With revTPSS, we obtain for LaFe4Sb12 [Im-3] a spin moment of iron of 0.32 μB.
With vdW-DF-cx, we obtain for antifluorite sodium telluride a heat of formation of -0.92 eV atom⁻¹. Experiment gives it a formation enthalpy of -351.3 kJ/mol, or -1.214 eV/atom (298 K).
With HSEsol, we obtain for europium diselenide (EuSe2) [I4/mcm] a spin moment of europium of 6.91 μB.
With vdW-DF2, we obtain for B2 YRh a net spin moment of 0.00 Bohr magnetons per atom.